DFT results

r2SCAN+rVV10 gives a neutral missing sulfur atom (V_S) (site 1 of 2) in Sb6S2Se4Te3 (#1) (30-site supercell, all Δμ = 0 relative to the elemental phases) (remark: doubtful: it includes the strain energy of another functional's geometry) a formation energy of 1.7 eV.
r2SCAN+rVV10 gives Ni substituting for Pt in MgScPtCu (F-43m) (1 in 8) a substitution energy of 1.9 eV.
PBEsol predicts that Cu8Sb (#139) has a volume of 13 Å³/atom.
LDA predicts that a scandium-for-tin substitution (Sc_Sn) in 4H-tin disulfide (site fraction 1/8) (remark: doubtful: it includes the strain energy of another functional's geometry) has a substitution energy of -2.4 eV.
PBEsol predicts that AgInSnTe4 (#82) has a calculated widest gap near the Fermi level of 0.426 eV and a calculated gap between filled and empty levels of 0.426 eV.
r2SCAN+SOC gives the (110) surface of antifluorite rubidium monoxide (film thickness 19.0 Å) an ionization potential of 2.2 eV.
HSE06 gives the (110) surface of AgAsO3 (#12) (film thickness 4.1 Å) a calculated smallest direct gap of 3.173 eV.
HSE06 gives a neutral Ga vacancy (4-fold site) in La2Ir4CuGa3 (P-4m2) (30-atom cell, from the pure elements) (remark: doubtful: it includes the strain energy of another functional's geometry) a formation energy of 3.0 eV.